Calculated properties

When HfGeSn2O8 (space group Immm) is calculated with DFT (LDA), the calculated band gap is 1.11 eV.
We ran MACE-MPA-0 (machine-learned potential) on Al substituting for Zn in Mg3ZnS4 (space group Pm-3m) (1 in 4) and found that its energy of substitution is -0.85 eV.
We ran DFT-PBEsol on the (010) surface plane of cobalt monoboride (CoB) (space group Pnma, no. 62) (film 9.1 angstroms in thickness) and found that its average nearest-neighbor distance ⟨d_NN⟩ is 1.932 Å, its slab thickness between the outermost nuclei is 7.536 Å and its closest atom–atom distance is 1.802 Å.
When InBNAs(11-20) surface (space group R3m, no. 160) (film 3.5 angstroms in thickness) is calculated with DFT-PBEsol, the calculated band gap is 1.66 eV.
We ran HSE06@PBE on the (010) surface of GeSi2N4 (space group P21/m) (7.4 Å film) and found that its ionisation energy is 6.71 eV.
We ran PET-OMAD-S (machine-learned potential) on the (11-20) surface plane of zinc silicon nitride (ZnSiN2) (space group R3m, no. 160) (film 9.2 angstroms in thickness) and found that its surface formation energy is 1.15 J m-2.
We ran TPSS on a Si_As center (site 2 of 3) in W2As3 (space group C2/m, no. 12) (5.56% Si substitution) and found that its DOS within ~0.4 eV of E_F is 0.404 states/eV per atom.
When Al2InGa9Se3S9 (space group P31m) is calculated with DFT (LDA), the direction-averaged hole mass m_h (harmonic mean) is 0.345 m₀.
When a B_N center in rock-salt zirconium(III) nitride (substitution level 1/16) is calculated with MACE-MPA-0 (machine-learned potential), the energy of substitution is 1.50 eV.
We ran DFT-PBE on the (100) surface of beta-Sn (space group I41/amd) (11.9 Å film) and found that its surface formation energy is 0.39 J m-2. Experiment gives Sn (I41/amd) a mean surface energy of 0.685 J/m² (in Sn vapour, wire stretching).
We ran DFT-PBEsol on InAg(11-20) surface (space group P-6m2, no. 187) (film 9.5 angstroms in thickness) and found that its E_vac − E_F is 4.08 eV.
When ScYN2 (space group C2/m, no. 12) is calculated with PET-OMat-S+D3(BJ) (machine-learned potential), the formation energy from the elements is -1.97 eV per atom.